[DFT (r2SCAN)] ferroelectric orthorhombic hafnia, Si_Hf–Sc_Hf, most stable configuration of each charge state (remark: the pair may not be bound; not checked against measurements): lowest principal value of the defect elastic dipole, q = -3, Fermi energy at the valence-band maximum (expansion positive) = 9.9 eV, P2 (principal elastic dipole components ordered P1 ≤ P2 ≤ P3, positive = expansive), q = -3, EF = E_VBM = 12.3 eV, P_max(q = -3, EF = E_VBM), largest eigenvalue of the elastic dipole tensor (positive = expansion) = 22.0 eV
[hybrid DFT (HSE06)] low quartz (silicon dioxide), C_Si–As_Si, most stable configuration of each charge state (remark: not checked against measurements): lowest principal value of the defect elastic dipole, q = +1, Fermi energy at the valence-band maximum (expansion positive) = -8.7 eV, P2 (principal elastic dipole components ordered P1 ≤ P2 ≤ P3, positive = expansive), q = +1, EF = E_VBM = -6.7 eV, P_max(q = +1, EF = E_VBM), largest eigenvalue of the elastic dipole tensor (positive = expansion) = 0.9 eV